Calculated properties

orthorhombic Pt₂Co₅Fe₇ (No. 65); optB88-vdW; density of states within about 0.4 eV of the Fermi level 0.872 states/eV per atom; spin polarisation near the Fermi level -56.14 %; largest spin moment on one atom 2.806 μB
rhombohedral CdCl₂ (cadmium chloride) (No. 166), ultrathin sheet, 2 layers thick; HSE06@PBE; electron affinity 3.89 eV
rhombohedral CrF₃ (chromium(III) fluoride) (No. 167), neutral Cr self-interstitial, calculated in a cell of 32 atoms; DFT-PBE; calculated widest gap near the Fermi level 0.648 eV; calculated gap between filled and empty levels 0.000 eV
AlAs (aluminum arsenide), neutral As vacancy, calculated in a cell of 54 atoms; DFT (LDA) (remark: doubtful: the moment doesn't fit the electron count, so bands are partly filled on this k-mesh); net spin moment of the cell 0.750 μB; largest spin moment on one atom 0.137 μB
orthorhombic CoCdF₄ (No. 65); DFT-PBEsol; net moment 0.50 μB/atom
trigonal La₂O₂Se (lanthanum oxyselenide) (No. 164), Eu substituting for La, 1 of 12 replaced; DFT-PBEsol; lattice constant a 4.033 Å; lattice constant c 7.099 Å; mean distance from the doped site to its 4 nearest neighbours 2.373 Å; change in volume per atom -0.645 %
orthorhombic Bi₂Li₂Se₃S (No. 44), (100)-oriented surface, slab thickness = 14.0 Å; DFT-PBE; calculated smallest direct gap 0.795 eV
cubic Rh₃Hf (No. 221); DFT (LDA); density of states within about 0.4 eV of the Fermi level 0.927 states/eV per atom
rhombohedral InScO₃ (No. 148), (0001)-oriented surface, slab thickness = 14.2 Å; DFT-r2SCAN; electron affinity 2.86 eV
tetragonal strontium titanate, neutral Ti on the Sr site, calculated in a cell of 40 atoms; DFT-PBEsol; mean outward shift of the defect site's first shell of neighbours -0.086 Å; largest shift of a host atom 0.564 Å
orthorhombic Ca₂PbO₄ (calcium plumbate) (No. 55), (010)-oriented surface, slab thickness = 14.6 Å; DFT-r2SCAN; ionization energy 5.19 eV
tetragonal Au₃Pt₃W₂ (No. 99); DFT-PBEsol; density of states within about 0.4 eV of the Fermi level 1.406 states/eV per atom
1T-SnSe2 (P-3m1), sheet, 4 layers; DFT (LDA); ionization energy 5.96 eV
Bi2Sb2Se3Te3 (Cm); MACE-MPA-0+D3(BJ) (machine-learned potential); shear modulus (Hill average) 15.19 GPa; Young's modulus (Hill average) 39.18 GPa
Pt2Si3 (P63/mmc), (0001) surface, 12.0 Å film; DFT-PBE (remark: doubtful: it includes the strain energy of another functional's geometry); surface energy 1.11 J/m2
tetragonal Si₅C (No. 119), neutral Si vacancy (site 1 of 3), 30-atom supercell, Si-rich conditions; RPBE (remark: doubtful: it includes the strain energy of another functional's geometry); defect formation energy 0.16 eV
monoclinic Ag (silver) (No. 12), (100)-oriented surface, slab thickness = 5.9 Å; DFT-PBEsol (remark: doubtful: it includes the strain energy of another functional's geometry); surface energy 1.18 J/m2; vs measured: Ag (Fm-3m): mean surface energy 1.14 J/m² (crystal-vapour)
monoclinic Ga₃NPAs (No. 8), (010)-oriented surface, slab thickness = 3.7 Å; r²SCAN+D3(BJ) (remark: doubtful: it includes the strain energy of another functional's geometry); surface energy 0.72 J/m2
tetragonal SrHBr (strontium hydride bromide) (No. 129), neutral Br self-interstitial, 24-atom host supercell, chemical potentials taken from the elemental phases; AM05 (remark: doubtful: it includes the strain energy of another functional's geometry); defect formation energy 0.81 eV
rock-salt indium phosphide (No. 225), (110)-oriented surface, slab thickness = 9.7 Å; rSCAN (remark: doubtful: it includes the strain energy of another functional's geometry); surface energy 0.72 J/m2; vs measured: InP (F-43m): surface energy 0.86 J/m² (single crystal, (110) face, indentation bend fracture)
monoclinic Li₃NaH₈O₄Cl₄ (No. 12); SevenNet-0 (machine-learned potential); transverse speed of sound in a polycrystal 2.486 km/s; elastic Debye temperature 358.5 K
PbGeC2 (P3m1); DFT-PBE (remark: doubtful: the gap is so narrow that the bands may be crossed or inverted); calculated band gap 0.11 eV
GeO₂ (germanium dioxide), (101) slab, with a thickness of about 7 Å; LAK; electron affinity 4.70 eV
In4GaP2As3 (R3m), (11-20) surface, 4.2 Å film; PBE+D3 (remark: doubtful: it includes the strain energy of another functional's geometry); surface energy 0.52 J/m2
rhombohedral SnCaRb₂Cl₆ (No. 146), neutral Rb vacancy (site 1 of 2), calculated in a cell of 30 atoms; DFT-r2SCAN; net spin moment of the cell 1 μB; largest spin moment on one atom 0.319 μB
Ta4C3Si (P63/mmc); DFT-r2SCAN; density of states within about 0.4 eV of the Fermi level 0.346 states/eV per atom
AuGe2 (Fm-3m); DFT-PBE (remark: doubtful: it includes the strain energy of another functional's geometry); energy of formation 0.10 eV/atom
Y3TlZnAs4 (P-43m); PET-OMat-S (machine-learned potential); bulk modulus 37 GPa
monoclinic ScYCaTe₂Se₂ (No. 10); DFT-HSE06; calculated band gap 1.30 eV
orthorhombic GeSi₂N₄ (No. 74), Al substituting for Ge, 1 of 4 replaced; DFT-PBEsol; lattice constant a 5.608 Å; lattice constant b 5.547 Å; lattice constant c 7.926 Å; mean distance from the doped site to its 6 nearest neighbours 1.965 Å; change in volume per atom -0.469 %
cubic AlCu₂Ni (No. 216); DFT-PBEsol; calculated band gap 0.00 eV
orthorhombic Li₂SiO₃ (lithium metasilicate) (No. 36), (110)-oriented surface, slab thickness = 9.2 Å; HSE06@PBE; electron affinity 2.00 eV